Formula & Space group & Case & Theory & Atomic volume [Å³/atom] \\
\hline
MgZnSe₂ & P3m1 & uniaxially strained by -1% along [1-100] & GGA-PBE & 25.2 \\
Eu₂STe & P4/mmm & uniaxially strained by -2% along [001] & MACE-MPA-0 (machine-learned potential) & 30.0 \\